Computed values

H_i in the interfacial region of GeO₂ on Ge(111), distance to interface 1 = 2.2 Å, in a-GeO₂, CN(O) = 1 at q = +1, CN(O) = 1 at q = -1 by TASK (remark: one site in one model; a metastable level in HSE06; includes a wider rearrangement of the stack; the H stays a proton, with its electrons on the stack's own atoms; the same calculation in HSE06 missed its lab check) -> ε(0/-1) − E_VBM, Ge 0.43 eV